Task: estimate the r2SCAN+rVV10 with HSE06 band edges result for rhombohedral copper aluminum oxide (011̄2) deposited on cubic SiGe(110).
Answer: valence offset (film less substrate) -1.47 eV and conduction offset (film less substrate) 1.02 eV

Q: What does r2SCAN+rVV10 with HSE06 band edges give for hexagonal aluminum nitride (101̄0) deposited on tin selenide (010) (Cmcm)?
A: The valence offset (film less substrate) is -2.30 eV and the conduction offset (film less substrate) is 2.85 eV.

Q: What does r2SCAN+rVV10 with HSE06 band edges give for monoclinic alumina(100) deposited on orthorhombic cesium lead bromide (010)?
A: The valence offset (film less substrate) is -2.70 eV and the conduction offset (film less substrate) is 2.27 eV.

Task: estimate the r2SCAN+rVV10 with HSE06 band edges result for monoclinic SrBi₂O₄(100) deposited on tetragonal barium orthostannate (001).
Answer: valence offset (film less substrate) -0.591 eV and conduction offset (film less substrate) -1.48 eV

Task: estimate the r2SCAN+rVV10 with HSE06 band edges result for cubic lithium sulfide (111) deposited on trigonal CaZn₂P₂(0001), fit 2.
Answer: valence offset (film less substrate) -1.53 eV and conduction offset (film less substrate) 1.30 eV

Q: What does r2SCAN+rVV10 with HSE06 band edges give for P42/mnm TiO2(110) on Pbam Ca2SnO4(010)?
A: The valence offset (film less substrate) is 0.423 eV and the conduction offset (film less substrate) is -0.677 eV.

Q: What does r2SCAN+rVV10 with HSE06 band edges give for trigonal MgO₂H₂(0001) deposited on trigonal CaMg₂Sb₂(0001)?
A: The valence offset (film less substrate) is -4.66 eV and the conduction offset (film less substrate) is 0.713 eV.

Q: What does r2SCAN+rVV10 with HSE06 band edges give for tetragonal calcium molybdate (112) deposited on monoclinic lanthanum vanadate (001)?
A: The valence offset (film less substrate) is 0.0555 eV and the conduction offset (film less substrate) is -0.243 eV.

Q: What does r2SCAN+rVV10 with HSE06 band edges give for rhombohedral Ba₂PCl(0001) deposited on rhombohedral molybdenum disulfide (0001)?
A: The valence offset (film less substrate) is 0.701 eV and the conduction offset (film less substrate) is 1.11 eV.

Q: What does r2SCAN+rVV10 with HSE06 band edges give for Fd-3m La2Zr2O7(110) on Pnma La2TiO5(001)?
A: The valence offset (film less substrate) is -0.262 eV and the conduction offset (film less substrate) is 0.190 eV.

Task: estimate the r2SCAN+rVV10 with HSE06 band edges result for hexagonal cadmium sulfide (101̄0) deposited on rhombohedral KNdTe₂(0001) (remark: 4f levels left out).
Answer: valence offset (film less substrate) -2.63 eV and conduction offset (film less substrate) -2.02 eV

Task: estimate the r2SCAN+rVV10 with HSE06 band edges result for hexagonal beryllium oxide (101̄0) deposited on orthorhombic zinc germanium nitride (120), fit 2.
Answer: valence offset (film less substrate) -2.28 eV and conduction offset (film less substrate) 4.05 eV

Task: estimate the r2SCAN+rVV10 with HSE06 band edges result for hexagonal zinc oxide (112̄0) deposited on tetragonal AlGaAs₂(112) [zincblende (110)].
Answer: valence offset (film less substrate) -1.41 eV and conduction offset (film less substrate) -0.637 eV

Task: estimate the r2SCAN+rVV10 with HSE06 band edges result for cubic potassium bromide (100) deposited on rhombohedral Y₆WO₁₂(011̄2), fit 2.
Answer: valence offset (film less substrate) -0.287 eV and conduction offset (film less substrate) 0.812 eV

Task: estimate the r2SCAN+rVV10 with HSE06 band edges result for monoclinic zinc tungstate (010) deposited on tetragonal tin dioxide (100), fit 2.
Answer: valence offset (film less substrate) -0.0681 eV and conduction offset (film less substrate) 1.43 eV

Q: What does r2SCAN+rVV10 with HSE06 band edges give for monoclinic HgCdO₂(111̄) deposited on triclinic calcium pyrovanadate (100), fit 2?
A: The valence offset (film less substrate) is 2.30 eV and the conduction offset (film less substrate) is -0.362 eV.

Q: What does r2SCAN+rVV10 with HSE06 band edges give for orthorhombic palladium tetrafluoride (100) deposited on tetragonal tin dioxide (101)?
A: The valence offset (film less substrate) is -0.375 eV and the conduction offset (film less substrate) is -0.272 eV.

Task: estimate the r2SCAN+rVV10 with HSE06 band edges result for loellingite iron diarsenide (010) deposited on olivine-type calcium orthogermanate (010).
Answer: valence offset (film less substrate) 2.01 eV and conduction offset (film less substrate) -2.12 eV

Q: What does r2SCAN+rVV10 with HSE06 band edges give for rhombohedral lanthanum aluminate (101̄4) deposited on orthorhombic lanthanum gallate (001)?
A: The valence offset (film less substrate) is -0.0234 eV and the conduction offset (film less substrate) is -0.284 eV.

Task: estimate the r2SCAN+rVV10 with HSE06 band edges result for cubic strontium fluoride (110) deposited on rhombohedral KPrS₂(101̄4), fit 2 (remark: 4f levels left out).
Answer: valence offset (film less substrate) -4.21 eV and conduction offset (film less substrate) 1.79 eV

Task: estimate the r2SCAN+rVV10 with HSE06 band edges result for P41212 SiO2(100) on Pbam Ca2SnO4(101).
Answer: valence offset (film less substrate) -1.78 eV and conduction offset (film less substrate) 1.30 eV

Task: estimate the r2SCAN+rVV10 with HSE06 band edges result for Fm-3m Li2Te(110) on Fm-3m Mg2Sn(110), fit 3.
Answer: valence offset (film less substrate) -2.29 eV and conduction offset (film less substrate) 0.587 eV

Q: What does r2SCAN+rVV10 with HSE06 band edges give for orthorhombic yttrium fluoride (101) deposited on fergusonite gadolinium niobate (010) (remark: 4f levels left out)?
A: The valence offset (film less substrate) is -2.68 eV and the conduction offset (film less substrate) is 2.44 eV.

Task: estimate the r2SCAN+rVV10 with HSE06 band edges result for cubic strontium fluoride (110) deposited on zinc-blende beryllium telluride (110).
Answer: valence offset (film less substrate) -6.65 eV and conduction offset (film less substrate) 0.0365 eV

Task: estimate the r2SCAN+rVV10 with HSE06 band edges result for tetragonal magnesium fluoride (110) deposited on layered lithium niobite (0001), fit 2.
Answer: valence offset (film less substrate) -8.48 eV and conduction offset (film less substrate) -1.21 eV

Q: What does r2SCAN+rVV10 with HSE06 band edges give for rhombohedral aluminum fluoride (011̄2) deposited on tetragonal tin dioxide (100), fit 2?
A: The valence offset (film less substrate) is -2.26 eV and the conduction offset (film less substrate) is 5.63 eV.

Task: estimate the r2SCAN+rVV10 with HSE06 band edges result for cubic lithium chloride (100) deposited on chalcopyrite silver aluminum telluride (103).
Answer: valence offset (film less substrate) -2.80 eV and conduction offset (film less substrate) 3.13 eV

Q: What does r2SCAN+rVV10 with HSE06 band edges give for cubic aluminum arsenide (110) deposited on monoclinic alumina(100), fit 2?
A: The valence offset (film less substrate) is 3.37 eV and the conduction offset (film less substrate) is -1.29 eV.

Task: estimate the r2SCAN+rVV10 with HSE06 band edges result for Fm-3m CaSe(100) on Pnnm RuSb2(101).
Answer: valence offset (film less substrate) -1.51 eV and conduction offset (film less substrate) 0.813 eV

Task: estimate the r2SCAN+rVV10 with HSE06 band edges result for cubic calcium sulfide (100) deposited on cubic cadmium sulfide (110).
Answer: valence offset (film less substrate) -0.379 eV and conduction offset (film less substrate) 0.907 eV

Q: What does r2SCAN+rVV10 with HSE06 band edges give for cubic strontium fluoride (111) deposited on cubic SrN₂O₆(111)?
A: The valence offset (film less substrate) is -0.153 eV and the conduction offset (film less substrate) is 3.14 eV.

Q: What does r2SCAN+rVV10 with HSE06 band edges give for rock-salt lithium fluoride (100) deposited on trigonal lanthanum oxide (0001)?
A: The valence offset (film less substrate) is -3.11 eV and the conduction offset (film less substrate) is 3.46 eV.